Calculated properties

| crystal | space group | functional | result |
|---|---|---|---|
| Sr6Ni2RuO12 | C2/m, #12 | r2SCAN+U | resistivity–mean free path product along the worst axis 249 ×10⁻¹⁶ Ω m²; degree of transport spin polarisation 100 % |
| Y2AuGa | P4/mmm, #123 | DFT (r2SCAN) | resistivity–mean free path product along the worst axis 16.5 ×10⁻¹⁶ Ω m² |
| Hf3N2 | R3m, #160 | DFT (r2SCAN) | resistivity–mean free path product along the worst axis 22.1 ×10⁻¹⁶ Ω m² |
| Sr3Rh4Sb4 | Immm, #71 | DFT (r2SCAN) | resistivity–mean free path product along the worst axis 55.5 ×10⁻¹⁶ Ω m² |
| MgPd5Zn6 | Immm | DFT (r2SCAN) | resistivity–mean free path product along the worst axis 13.4 ×10⁻¹⁶ Ω m² |
| BaLaAuSi3 | Fmmm, #69 | DFT (r2SCAN) | resistivity–mean free path product along the worst axis 42.4 ×10⁻¹⁶ Ω m² |
| Ba2Y3S6 | C2/m, #12 | r2SCAN+rVV10 | resistivity–mean free path product along the worst axis 46.2 ×10⁻¹⁶ Ω m² |
| BaZn2F7 | Cmmm | DFT (r2SCAN) | resistivity–mean free path product along the worst axis 295 ×10⁻¹⁶ Ω m²; degree of transport spin polarisation -100 % |
| Ni3Cu | Cmmm, #65 | DFT (r2SCAN) | resistivity–mean free path product along the worst axis 8.11 ×10⁻¹⁶ Ω m²; degree of transport spin polarisation 29 % |
| ScCu2Zn5 | Immm, #71 | DFT (r2SCAN) | resistivity–mean free path product along the worst axis 12.6 ×10⁻¹⁶ Ω m² |
| NiMo6Se8 | P1 | DFT (r2SCAN) | resistivity–mean free path product along the worst axis 404 ×10⁻¹⁶ Ω m² |
| Ag4AuBi | Pmma, #51 | DFT (r2SCAN) | resistivity–mean free path product along the worst axis 22.7 ×10⁻¹⁶ Ω m² |
| Sr2Mg2Pd | C2/c | DFT (r2SCAN) | resistivity–mean free path product along the worst axis 34.0 ×10⁻¹⁶ Ω m² |
| La5Sn3Se | P6_3/mcm, #193 | DFT (r2SCAN) | resistivity–mean free path product along the worst axis 88.5 ×10⁻¹⁶ Ω m²; degree of transport spin polarisation 84 % |
| CaNb2Rh3 | P4/mmm | DFT (r2SCAN) | resistivity–mean free path product along the worst axis 35.5 ×10⁻¹⁶ Ω m² |
| Ta4Nb2Zn3C3 | C2/c, #15 | DFT (r2SCAN) | resistivity–mean free path product along the worst axis 35.0 ×10⁻¹⁶ Ω m² |
| Sc8Ga2Bi | C2/m | DFT (r2SCAN) | resistivity–mean free path product along the worst axis 69.3 ×10⁻¹⁶ Ω m² |
| NiAu3Zn | Cmcm, #63 | DFT (r2SCAN) | resistivity–mean free path product along the worst axis 10.4 ×10⁻¹⁶ Ω m² |
| Mg6InBi5 | P-1 | r2SCAN+rVV10 | resistivity–mean free path product along the worst axis 45.2 ×10⁻¹⁶ Ω m² |
| La2Al3 | Cmce, #64 | DFT (r2SCAN) | resistivity–mean free path product along the worst axis 40.1 ×10⁻¹⁶ Ω m² |
| Ca8ZnGa2 | C2/m, #12 | DFT (r2SCAN) | resistivity–mean free path product along the worst axis 94.4 ×10⁻¹⁶ Ω m² |
| ThCr2Si2-type KNi2Se2 | - | DFT (r2SCAN) | resistivity–mean free path product along the worst axis 42.1 ×10⁻¹⁶ Ω m²; degree of transport spin polarisation -5 % |
| Mg6AuGa5 | Cmmm, #65 | DFT (r2SCAN) | resistivity–mean free path product along the worst axis 9.14 ×10⁻¹⁶ Ω m² |
| V4CTe5 | C2/m, #12 | r2SCAN+rVV10 | resistivity–mean free path product along the worst axis 195 ×10⁻¹⁶ Ω m² |